- aqueous conversion of [Ce(NH2O)(H2O)6]²⁺ (distorted dodecahedral, doublet, ligand bound by 1 O on N and 1 amine N) to [Ce(NH2OH)(OH)(H2O)6]²⁺ (square antiprismatic, doublet, ligand bound by 1 O on N, protonated at amine N), balanced by liquid water; ligand, in any protonation state: hydroxylamine: ωB97M-V/SMD//B3LYP-D4 with no outer waters (remark: not checked against measurements) ΔG° at 25 °C 11.3 kJ/mol
- dissociative electron attachment to gas-phase B(OH)<sub>3</sub> forming OH⁻ and B(OH)<sub>2</sub>: ωB97M-V//ωB97X-D3(BJ) (remark: not checked against measurements) thermodynamic threshold energy at 0 K 4.62 eV
- sapphire (Al<sub>2</sub>O<sub>3</sub>), vacant O site, most favourable atomic arrangement for each defect charge: r²SCAN (remark: not checked against measurements) algebraically smallest eigenvalue of P<sub>ij</sub>, the elastic dipole tensor, in the 0 charge state (positive if the crystal expands) -3.5 eV, intermediate eigenvalue of the elastic dipole tensor in charge state 0 (positive for lattice expansion) -1.0 eV, maximum eigenvalue of the elastic dipole tensor P<sub>ij</sub> for q = 0 (positive = expansive) -0.4 eV
- gaseous SiMe2F, name: fluorodimethylsilicon: ωB97X-D3(BJ) center–ligand internuclear distance R(Si–C) 1.871 angstrom, Si-F internuclear distance 1.620 angstrom, C-Si-C bond angle 112 degrees, ∠C–Si–F 107 degrees
- Si(100)-(2×1):H with H–Si–Si–H dimers, surface Si atom (bonded to H and 2 Si, and to N of the adsorbate; 0.1 Å above the adsorbate-free surface's top heavy atom) beside reacted Co(CO)3(NO) (inserted into a surface Si-Si bond), areal coverage of 0.85 per square nanometer: r2SCAN ΔSCF on r2SCAN+rVV10 geometries (remark: its lab check passed, but had no case like this; other products may be lower) Si 2p3/2 core-electron binding energy (CEBE) from the adsorbate-free substrate's vacuum level on a scale anchored to one measured line 104.63 eV, Si 2p3/2 chemical shift referenced to the substrate's own Si 2p3/2 line 0.78 eV, initial-state Si 2p3/2 chemical shift referenced to the substrate signal 0.32 eV, ΔBE_final(Si 2p3/2) vs. substrate peak 0.46 eV
- CH<sub>2</sub>C(a) → CH<sub>2</sub>(a) + C(a) on the molybdenum (110) surface: optB88-vdW//rev-vdW-DF2 (remark: the same calculation in rev-vdW-DF2 missed its lab check) forward activation barrier from the adsorbed reactant 1.21 eV
- amorphous SiO<sub>2</sub> after drying, with 1.4 free OH/nm² and exposed, strained Si centers, surface Si atom (bonded to 4 O, and to O of the adsorbate; 1.5 Å below the adsorbate-free surface's top heavy atom) beside intact adsorbed MeSO3H, areal coverage of 0.69 per square nanometer: HSE06 ΔSCF on r2SCAN+rVV10 geometries (remark: its lab check passed, but had no case like this; one small patch, and a learned potential made the glass; the surface is metastable, as it has a lower form; at best metastable, as a reacted form is lower) Si 2p3/2 core-electron binding energy (CEBE) from the adsorbate-free substrate's vacuum level on a scale anchored to one measured line 109.60 eV, Si 2p3/2 chemical shift referenced to the substrate's own Si 2p3/2 line 0.75 eV
- bare C54-TiSi<sub>2</sub>(001) substrate against an amorphous SiO<sub>2</sub> substrate with 4.1 × 10¹⁴ OH/cm², initial uptake of HfCl4 after the inhibitor pyridine (100 Pa; a layer with a one-molecule gap in each cell wherever it stays), precursor partial pressure 10 Pa: transition-state theory on rev-vdW-DF2//r2SCAN+rVV10 (no better than guessing on published processes) (remark: this method missed its lab check on sticking probabilities; first steps on ideal surfaces, not a film's selectivity; one patch of a glass that a learned potential made; the limits are for a further step that takes 1 s or no time; the slab has a lower form; this approach missed its lab check on selectivity; uptake on TiSi2(001) is rough) lower limit of the base-10 logarithm of the rate of uptake on TiSi<sub>2</sub>(001) relative to that on SiO<sub>2</sub> at 150 °C -14.7, lower limit of the base-10 logarithm of the rate of uptake on TiSi<sub>2</sub>(001) relative to that on SiO<sub>2</sub> at 250 °C -14.9, lower limit of the base-10 logarithm of the rate of uptake on TiSi<sub>2</sub>(001) relative to that on SiO<sub>2</sub> at 350 °C -14.7, upper limit of log10 of the uptake rate on TiSi<sub>2</sub>(001) over that on SiO<sub>2</sub> at 150 °C -2.4, upper limit of log10 of the uptake rate on TiSi<sub>2</sub>(001) over that on SiO<sub>2</sub> at 250 °C -2.5, upper limit of log10 of the uptake rate on TiSi<sub>2</sub>(001) over that on SiO<sub>2</sub> at 350 °C -2.1
- BN (space group F-43m), W on B's site, charge +1, 2 unpaired electrons, no free-carrier scattering, 1e20 defects/cm³, 300 K, relaxation-time approximation: r2SCAN + T-matrix and Boltzmann transport (remark: this method missed its lab check on dopants that give free carriers; the defect's scattering is probably a little low; leaves out scattering by the defect's spin or reorientation) phonon frequency f_50 at 50% of the accumulated κ<sub>ph</sub> 13 THz, Λ<sub>ph</sub> at 50% cumulative κ<sub>ph</sub> 82 nm
- gaseous TiCl3(OEt), name: trichloro(ethoxo)titanium: ωB97X-D3(BJ) Ti partial atomic charge (Hirshfeld) 0.49 e, Hirshfeld (stockholder) charge of each Cl atom -0.16 e, Hirshfeld partial charge of the ethoxo group -0.02 e
- gaseous BeI, name: beryllium monoiodide: ωB97M-V without VV10//ωB97X-D3(BJ) (remark: not checked against measurements) rotationally averaged electronic polarisability in the static limit 9.20 Å3
- monoclinic HfO<sub>2</sub> (space group No. 14), Li dopant on a Hf site, charge -2, spin 1/2, about C1 symmetry, nucleus: Hf with 7 O at 2.03 to 2.22 Å, 2.14 Å from the atom with the most spin: DD-PBE0 on HSE06 geometries (remark: this charge is never the stable one) local spin population from Voronoi analysis -0.012 electrons
- β-ZrF<sub>4</sub>(100) with one extra ZrF<sub>4</sub> unit, reaction Zr* + 4 F* + 2 Sn(acac)2(g) → ZrF2(acac)2(g) + 2 SnF(acac)(g) at the added Zr atom (originally bonded to 6 F), surface area of 1.54 nm² per cell: HSE06-D3(BJ)//r2SCAN+rVV10 (remark: r2SCAN+rVV10 missed its lab check on which materials etch) overall energy of reaction per atom etched 0.75 eV
- the gas-phase reaction Ta(NtBu)(OiPr)3 → Ta(NtBu)H(OiPr)2 + Me2CO: ωB97M-V//PBE0-D3(BJ) (remark: not checked against measurements; the saddle lies below the separated products) one-step enthalpy of the transition state relative to the reactants at 298 K 189.6 kJ/mol, ΔG‡ (298 K, 1 bar), one step 187 kJ/mol, ΔG‡ (500 K, 1 bar), one step 185 kJ/mol, ΔG‡ (700 K, 1 bar), one step 183 kJ/mol
- amorphous InGaZnO<sub>4</sub> with a low mass density of 5.53 g cm⁻³, Ga atom (with a share of the trapped electrons; neighbours O at 1.84, 1.85 and 1.89 Å; nearest metal Zn at 2.57 Å; 1.68 Å from the defect) at an O vacancy (charge 0; the missing O was bonded to 1 In, 1 Ga and 1 Zn; nearest metals Zn at 1.4 Å, Ga at 1.7 Å, In at 1.9 Å, Zn at 2.8 Å and Zn at 3.4 Å): r²SCAN (remark: not checked against measurements; a learned potential made the glass; with the core hole its sign may differ) initial-state contribution to the Ga 1s binding energy shift from the average over Ga atoms in the defect-free film 0.05 eV, change in the atom's initial-state Ga 1s binding energy on introducing the defect 0.50 eV
- hydrogenated a-Si containing 10 atomic percent hydrogen (represented by H<sub>12</sub>Si<sub>108</sub>), one H2O molecule: PBE0-D3(BJ) on r2SCAN+rVV10 geometries (remark: not checked against measurements; a learned potential made the glass; for the intact gas, which may also react with the glass; in some cells the gas is partly an ion, which semilocal DFT favours, or a lower path may be missing, or what the saddle joins is unconfirmed, or one of the path's saddles is unconfirmed, so the barrier may be too low) permeation energy barrier ΔE<sub>perm</sub> (top of the easiest pathway through the glass, with the free gas as zero), median value for 5 cells 2.55 eV, 5-cell median of the bottleneck energy on the easiest diffusion path through the glass, relative to the most stable site 2.99 eV
- the gas-phase dissociative ionization e⁻ + HfF2(NMe2) → HfF(NMe2) + F⁺ + 2 e⁻: r2SCAN-D4//ωB97X-D3(BJ) (remark: not checked against measurements) thermodynamic threshold energy at 0 K 24.74 eV
- t-ZrO<sub>2</sub>:Pb (P42/nmc) with 3.12% Pb on the cation sublattice and 1.56% charge-compensating V_O on the O sublattice, 0 GPa, Zr<sub>31</sub>PbO<sub>63</sub> quasirandom supercell, single configuration: r2SCAN+rVV10 effective coordination number of lead 5.5, average bond length of Pb 2.381 angstrom, effective coordination number of zirconium 6.5, average bond length of Zr 2.150 angstrom, effective coordination number of oxygen 3.3, average bond length of O 2.152 angstrom
- Mo3Si (space group Pm-3n), randomly placed Mo atoms on Si sites, 3.1 per 100 lattice sites, or 12% of the Si sites: r2SCAN on PBEsol geometries electronic density of states at the Fermi energy, N(E<sub>F</sub>) 0.50 states/(eV atom)
- HCl + GeF<sub>3</sub>(OSiH<sub>3</sub>) reaction yielding SiH<sub>3</sub>(OH) + GeF<sub>3</sub>Cl in water, 1 M undissociated species in pure water, implicit solvent only: ωB97M-V/SMD//B3LYP-D4 (remark: checked against only a few measurements) Gibbs free energy change for the reaction at 25 °C -17.3 kJ/mol, electronic energy change of the reaction -18.2 kJ/mol
- SiMe3(NEt2) adsorbed on bare Ru(0001), intact molecule, surface coverage 0.99 nm^-2: r2SCAN+rVV10 shortest interfacial N-Ru bond, adsorbate N to substrate Ru 2.51 angstrom, largest Δr(Si–N) upon adsorption 0.087 angstrom, largest Δr(C–N) upon adsorption 0.030 angstrom, largest Δr(C–H) upon adsorption 0.022 angstrom
- the reaction CO* → C* + O* on Ni/Si-terminated NiSi(010) (axes b < a < c): r2SCAN+rVV10//rev-vdW-DF2 (remark: not checked against measurements) energy of reaction with all species adsorbed separately -1.22 eV
- aqueous cleavage of the Si-O bond of Si(CH3)3-OSi(OH)3 (a cluster model of a silylated oxide or low-k film) by water (helped by acetic acid), direct mechanism with no adduct intermediate, 3 additional explicit waters, etchant concentration 1 mol/L: LC-ωPBE-D3(BJ)/SMD//B3LYP-D4 (remark: this method missed its lab check; the change with temperature is unreliable) log10(k<sub>Eyring</sub>/s⁻¹) per bond at 80 °C with 1 mol/L etchant -1.9
- layered hexagonal GaN co-doped with 8.33 cat% Sr and 8.33 cat% Sn, held flat, 0 GPa, Ga<sub>40</sub>Sr<sub>4</sub>Sn<sub>4</sub>N<sub>48</sub> quasirandom supercell, single configuration: r²SCAN (remark: not checked against measurements) a-axis lattice constant 3.417 angstrom, lattice constant c 4.804 angstrom
- the gas-phase dissociative electron attachment e⁻ + SiHMe3 → SiMe3⁻ + H: ωB97M-V//ωB97X-D3(BJ) (remark: not checked against measurements) thermodynamic threshold energy at 0 K 3.13 eV
- gas-phase reaction Ru(chd)(CO)2 + Si(OH)(OSiH3)3 → RuH(OSi(OSiH3)3)(chd)(CO)2, second reactant: a molecular model of a lone silanol; surface modeled: silica; chd: 1,3-cyclohexadiene: transition-state theory with Eckart tunneling on ωB97M-V//ωB97X-D3(BJ) (remark: not checked against measurements; part of the path wasn't followed, so the barrier may be higher) log₁₀[k<sub>∞</sub>(100 °C)/(cm³ molec⁻¹ s⁻¹)] -25.5, log₁₀[k<sub>∞</sub>(200 °C)/(cm³ molec⁻¹ s⁻¹)] -24.0, log₁₀[k<sub>∞</sub>(300 °C)/(cm³ molec⁻¹ s⁻¹)] -22.9, log₁₀[k<sub>∞</sub>(400 °C)/(cm³ molec⁻¹ s⁻¹)] -22.1
- cleavage of the Si–Sn bond by aqueous F⁻ in the SiF<sub>3</sub>-SnH<sub>3</sub> cluster model of SiGeSn, 1 M etchant, 3 more waters treated explicitly, associative channel: ωB97M-V/C-PCM//B3LYP-D4 (remark: this method missed its lab check; the change with temperature is unreliable; rough, as its top isn't a saddle) log10(k<sub>Eyring</sub>/s⁻¹) per bond at 80 °C with 1 mol/L etchant 7.1
- YAl<sub>3</sub>N<sub>4</sub> (space group No. 8), Mg dopant on an Y site, ordered alloy: DD-RSH-CAM nearest-neighbour distance d<sub>NN</sub> of Mg (neighbour: N), charge +1 1.96 angstrom, magnitude of the Mg displacement from its lattice site for defect charge +1 0.43 angstrom, nearest-neighbour distance d<sub>NN</sub> of Mg (neighbour: N), charge 0 2.02 angstrom, magnitude of the Mg displacement from its lattice site for defect charge 0 0.18 angstrom, nearest-neighbour distance d<sub>NN</sub> of Mg (neighbour: N), charge -1 2.00 angstrom, magnitude of the Mg displacement from its lattice site for defect charge -1 0.03 angstrom
- dissociative (e,2e) reaction of gas-phase IrO<sub>2</sub>Cl leading to neutral IrO<sub>2</sub> and the Cl⁺ ion: CCSD(T)//ωB97X-D3(BJ) (remark: not checked against measurements; some of this molecule's thresholds have a large triples correction) thermodynamic threshold energy at 0 K 16.33 eV
- neutral loss of CHF<sub>2</sub> on electron ionization of gaseous CHF<sub>2</sub>CF<sub>2</sub>CH<sub>2</sub>F (products: CH<sub>2</sub>FCF<sub>2</sub>⁺ + CHF<sub>2</sub> + 2 e⁻), parent molecule: 1,1,2,2,3-pentafluoropropane: B2GP-PLYP-D3(BJ)//ωB97X-D3(BJ) (remark: this method's mean absolute error is over its lab check's limit) thermodynamic threshold energy at 0 K 12.16 eV
- gaseous PO(OH)⁻, doublet, anion of: hydroxooxophosphorus: ωB97X-D3(BJ) P partial atomic charge (Hirshfeld) -0.21 e, Hirshfeld partial charge on the terminal oxygen bound to the central phosphorus -0.54 e, charge on the hydroxy group from Hirshfeld population analysis -0.25 e, Hirshfeld spin on P 0.72, Hirshfeld atomic spin population of the lone oxygen atom on the central phosphorus 0.20, spin population (Hirshfeld) of the hydroxido ligand 0.08
- one F atom replacing one O atom in amorphous In-Zn oxide (In:Zn atomic ratio 5:1), O site with Zn–O = 1.93 Å and In–O = 2.10, 2.14 Å before defect formation: HISS (remark: a learned potential made the glass; not checked against measurements; one site in one model; the ion has left its site, so it's more like an interstitial near a neutral vacancy; includes a lasting rearrangement of the glass) (+/-) level's depth below the conduction band minimum -1.00 eV